sphalerite-type cadmium(II) telluride, missing Cd atom, overall spin moment 0 μB when the defect charge is 0, 1 μB when it is -1 by DD-r²SCAN (remark: one charge is never the lowest (negative U); such values missed their lab check) → relaxation energy (charge -1, from the geometry of charge 0) 1.54 eV
cubic indium sesquioxide, Zn-N pair (Zn_{In}–N_{O}), charge +4, C1 symmetry, local vibrational mode: the 3rd highest of 4 found about its light atoms by PBEsol at r²SCAN's lattice (remark: its lab check passed, but had no case like this; the defect has a further local mode, which wasn't calculated) → harmonic wavenumber 781 cm-1
ZnTe (F-43m) at 6.25% In occupancy of the Zn site (1.1×10²¹ In atoms per cm³), ordered neutral dopants, r2SCAN+rVV10 lattice parameters of the pristine host, spin-orbit coupling neglected by r2SCAN (remark: not checked against measurements; its carriers are neither clearly free nor bound; the conduction band edge is ill-defined) → shift on doping of the lowest level into which the conduction band edge splits (majority spin) -0.423 eV, spectral weight of the lowest level into which the conduction band edge splits (majority spin) 47 %, shift on doping of the second-lowest level into which the conduction band edge splits (majority spin) 0.147 eV, spectral weight of the second-lowest level into which the conduction band edge splits (majority spin) 51 %
monoclinic (P21/c) HfO2 with Al on 6.25% of the cation sites and W on 3.12% of the cation sites, stress-free, one quasi-random Hf29Al2WO64 cell by HSE06 on r²SCAN+rVV10 geometries (remark: not checked against measurements) → energy relative to the polar Pca21 phase -65.8 meV per formula unit
c-boron nitride, C-C pair (C_{N}–C_{N}), most favourable atomic arrangement for each defect charge by r2SCAN (remark: not checked against measurements) → transition level above valence band (0/-1) 1.12 eV, pressure coefficient of the transition level's height above the valence band (0/-1) 2 meV/GPa, pressure coefficient of the transition level's depth below the conduction band (0/-1) 1 meV/GPa
α-cristobalite SiO2(101) with 4.9 Cl per nm², one impact of a neutral 25 eV Ar atom, incident along the normal, aimed at a point 0.1 Å from the highest Si atom, on a line that passes 0.79 Å from Cl 1.9 Å above the top and 0.10 Å from Si at the top, slab at 0 K by r²SCAN molecular dynamics (remark: not checked against measurements; one trajectory, not a mean) → number of the slab's bonds left broken (between the atoms that remain, after relaxing) 1, number of new bonds in the slab (between the atoms that remain, after relaxing) 2
cubic Y2O3 (Ia-3), Ni on Y's site, charge 0, spin 1/2, on the Y site with 6 O at a mean 2.28 Å, about Ci symmetry, nucleus: O with 1 Ni at 2.00 Å and 3 Y at 2.32 to 2.37 Å, 2.0 Å from the atom with the most spin, mean of 2 alike by DD-PBE0 on HSE06 geometries → isotropic ¹⁷O hyperfine coupling a -2.29 MHz, axial ¹⁷O hyperfine coupling b (A∥ = a + 2b) 9.34 MHz, quadrupole coupling eQVzz/h of ¹⁷O -6.11 MHz, net spin on the atom (in its Voronoi cell) -0.068 electrons
gaseous IrH(CH3O)Cl(CO)3 by ωB97X-D3(BJ) → dipole moment 4.43 D
(OH + H)/Si0.5Ge0.5(100) (Si–OH and Ge–H on each dimer, alternate sides of the row), N atom (in C8H26N4Sn; bonded to 2 C and Sn) of reacted Sn(NMe2)4 (turned into C8H26N4Sn (with H2 from the slab, on Ge)), 0.82 nm⁻² coverage by PBEsol ΔSCF on r²SCAN+rVV10 geometries (remark: its lab check passed, but had no case like this; one random arrangement of the alloy; other products may be lower) → core-level N 1s binding energy (from the vacuum level of the adsorbate-free surface, calibrated to one measured line) 402.55 eV
Aurivillius-phase SrBi2Ta2O9 (Cmc21), Mo on Ta's site, with the pure elements as reservoirs by HSE06 (remark: a hybrid suits this metal reservoir poorly; not checked against measurements) → formation energy with Fermi level in mid gap 3.26 eV, most stable charge with Fermi level in mid gap 1 e, formation energy with Fermi level at valence band top (charge +1) 1.38 eV, formation energy with Fermi level at valence band top (charge 0) 3.83 eV, formation energy with Fermi level at valence band top (charge -1) 7.24 eV
the reaction hfac* + CH3OH* → Hhfac* + CH3O* on Rh(100), Hhfac: hexafluoroacetylacetone (enol), hfac: hexafluoroacetylacetonate by rev-vdW-DF2 (remark: this method missed its lab check; a lower minimum lies just before the saddle; the top lies below the separated reactants or products) → activation barrier from the separately adsorbed reactants -0.07 eV
NH2 on Ir(211) in the presence of preadsorbed EtCp (1.6 ligands/nm²), in-plane cell area 1.82 nm² by RPBE//rev-vdW-DF2 (remark: the same calculation in rev-vdW-DF2 missed its lab check on clean surfaces; the clean surface's cell may differ in width) → change in adsorption energy from the clean surface (positive if weaker) 0.22 eV
oxidation of the Zn–Te bond in the ZnTe cluster model Zn(OH)(H2O)2-TeH by Br2 in aqueous solution, reactants plus 3 explicit H2O, etchant conc. 1 M, multistep oxidative route by ωB97M-V/SMD//B3LYP-D4 (remark: this method missed its lab check; includes the metal's uptake of water; the metal may hold too few waters) → Gibbs energy of the reactant complex relative to the separated reactants (25 °C) 11.6 kJ/mol, Gibbs energy of the first transition state relative to the separated reactants (Te-Br forms, 25 °C) 15.1 kJ/mol, Gibbs energy of the first intermediate relative to the separated reactants (with the bond whole and no new group other than water on the metal, 25 °C) -79.8 kJ/mol, Gibbs energy of the second intermediate relative to the separated reactants (with the bond whole and no new group other than water on the metal after the oxidant has split, 25 °C) -114.5 kJ/mol, Gibbs energy of the third intermediate relative to the separated reactants (with the bond whole and no new group other than water on the metal after the oxidant has split, 25 °C) -159.2 kJ/mol
the aqueous cleavage of the Al-N bond of Al(OH)2(H2O)-NH2 (a cluster model of AlN) by acid hydrolysis with H3O⁺, 3 further explicit waters, etchant at 1 mol/L, hydrolysis by PBE0-D3(BJ)/SMD//B3LYP-D4 (remark: this method missed its lab check; the change with temperature is unreliable; the metal has fewer neighbors than in many solids, so may react far more easily than its film; the metal may hold too few waters; ωB97M-V's barriers on metals are below measured ones) → log10 of the Eyring rate per bond in s⁻¹ (80 °C, 1 mol/L of etchant) 6.8, log10 of the Eyring rate per bond in s⁻¹ (160 °C, 1 mol/L of etchant) 6.1
CH3OH on Ru(0001) with 1.3 cod nm⁻² preadsorbed, 1.59 nm² cell, cod: 1,5-cyclooctadiene by RPBE//rev-vdW-DF2 (remark: the same calculation in rev-vdW-DF2 missed its lab check on clean surfaces; the clean surface's cell may differ in width) → change in adsorption energy from the clean surface (positive if weaker) 0.16 eV
cubic zinc(II) sulfide, Mn-on-Zn substitution by DD-RSH-CAM (remark: this charge state isn't settled) → distance from the Mn atom to its nearest neighbour, S (charge +1) 2.40 Å, displacement of the Mn atom from the lattice site (charge +1) 0.02 Å
cubic niobium mononitride (Fm-3m, no. 225), compression ∥ [111], all other σ_ij = 0 by r2SCAN (remark: in r2SCAN the structure is unstable, or nearly so, even before it's strained) → strain energy (at 0.8% compressive strain) 0.4 meV/atom, strain energy (at 2% compressive strain) 2.6 meV/atom, strain energy (at 4% compressive strain) 11.8 meV/atom, strain energy (at 6% compressive strain) 29.7 meV/atom, strain energy (at 8% compressive strain) 56.7 meV/atom, strain energy (at 10% compressive strain) 91.9 meV/atom
rutile stannic oxide, Zn-Ta pair (Zn_{Sn}–Ta_{Sn}), charge 0, spin 1/2, about Cs symmetry, nucleus: Ta with 6 O at 1.86 to 2.09 Å, part of the defect, 4.92 Å from the atom with the most spin by PBEsol on HSE06 geometries (remark: transition-metal guests' couplings missed their lab check; the isotropic part lacks core polarization) → axial ¹⁸¹Ta hyperfine coupling b (A∥ = a + 2b) 0.05 MHz
bare AlN(10-10), gain peak (mostly the antisymmetric N-C stretch of CH3 bonded to N) in the infrared difference spectrum (after less before, reacting groups only, field normal to the surface, 20 cm-1 line width) of the step Hf(NMe2)4 → Hf(NMe2)3* + NMe2*, 0.9 nm² cell by r²SCAN+rVV10 (remark: not checked against measurements; the product may have lower forms) → infrared intensity gained (per cell, as that of one line of the same height) 14 km/mol
amorphous oxide with a metal composition of In:Ga:Zn = 4:2:3, O atom (bonded to 1 In and 2 Ga; 2.84 Å from the defect) at an O vacancy holding one H (charge -1; as H on metal; the missing O was bonded to 1 In, 1 Ga and 2 Zn; nearest metals Ga at 1.7 Å, Zn at 1.9 Å, Zn at 1.9 Å, In at 2.6 Å and Ga at 3.2 Å) by r2SCAN (remark: not checked against measurements; a learned potential made the glass; metals trap two of the electrons, and in HSE06 such forms are almost never as stable as charge +1; without the cell's charged background, about 0.2 eV higher per unit of positive charge; with the core hole its sign may differ) → initial-state O 1s binding-energy shift (relative to its element's mean in the defect-free film) 0.18 eV, initial-state O 1s binding-energy shift (relative to the same atom without the defect) -0.23 eV
Ga-Zn-O in the amorphous phase (Ga:Zn at. ratio 1:2), O atom (bonded to 2 Ga and 2 Zn; 2.52 Å from the defect) at an O vacancy with one H 3.9 Å away (charge -1; as H on metal; the missing O was bonded to 1 Ga and 3 Zn; the metals nearest to the vacant site are Zn at 1.5 Å, Zn at 1.6 Å, Zn at 1.8 Å, Zn at 2.0 Å and Zn at 3.3 Å) by HSE06 on r²SCAN geometries (remark: such values missed their lab check; a learned potential made the glass; metals trap two of the electrons, and in HSE06 such forms are almost never as stable as charge +1) → quadrupole coupling C_Q of ¹⁷O -2.94 MHz
Br/1H-WSe2 (one Br atom, pristine free-standing monolayer) by RPBE-D3(0) on r²SCAN+rVV10 geometries (remark: r2SCAN+rVV10 missed the one such barrier measured; bonds of the sheet break open; new bonds form within the sheet; the atom probably desorbs more easily than it passes; partly strain, at r2SCAN+rVV10's lattice constant) → barrier to pass through the sheet from where it lands 8.07 eV
MoO2Cl2* + B* → MoO2Cl* + BCl* on Mo(110) predosed to 23.2 B per nm², in-plane cell area 1.12 nm² by r²SCAN+rVV10//rev-vdW-DF2 (remark: the same calculation in rev-vdW-DF2 missed its lab check on clean surfaces' barriers; the barrier may be far too high, as the path may not begin at the reactant's lowest pose) → activation barrier from the separately adsorbed reactants 1.19 eV, energy of the transition state less that on the clean surface, both relative to the gas 2.93 eV
interstitial Mg in amorphous WO3, charge +2, Fermi level at the gap centre, ⟨lowest-energy site⟩ averaged over the simulation cells by DD-PBE0 on r²SCAN geometries (remark: not checked against measurements; a learned potential made the glass) → solution energy (against a free Mg atom) -9.02 eV